Simulation summary

amorphous Al<sub>2</sub>O<sub>3</sub> surface with F at an areal density of 7.2 atoms/nm², surface Al atom (bonded to 3 O and F, and to Cl of the adsorbate; 3.0 Å below the adsorbate-free surface's top heavy atom) beside intact adsorbed TiCl4, adsorption density 0.90 nm⁻² by HSE06 ΔSCF on r2SCAN+rVV10 geometries (remark: its lab check passed, but had no case like this; one small patch, and a learned potential made the glass; the surface is metastable, as it has a lower form; partly dissociated, with a bond stretched by over 18%; its calibration, in a metal, may not carry over; a bond of the surface opens) → E<sub>B</sub>(Al 2p3/2) (adsorbate-free surface E<sub>vac</sub> = 0, calibrated to one experimental line) 81.17 eV
a-In-Ga-O (cation ratio In:Ga = 3:1), O atom (of a hydroxyl; neighbours In at 2.08 Å (which has 5 O), In at 2.19 Å (6 O); H at 0.970 Å; 0.97 Å from the defect) at interstitial H (charge +1; as a hydroxyl; nearest metals In at 2.6 Å, In at 2.6 Å, Ga at 2.8 Å, In at 2.8 Å and In at 3.2 Å), smeared by 1 eV, energy axis anchored to the peak position measured for ZnO by r2SCAN with half a core hole (remark: such values missed their lab check; a learned potential made the glass; includes a lasting rearrangement of the glass) → O K-edge absorption onset at a cross section of 0.25 Mb 533.40 eV, center of gravity of the O K-edge absorption from 528 to 548 eV 539.64 eV, oxygen K-edge absorption peak energy (1st of 3 peaks) 536.2 eV, position of the 2nd of 3 oxygen K-edge absorption peaks 538.6 eV, O K-edge XANES peak position (peak 3 of 3) 544.0 eV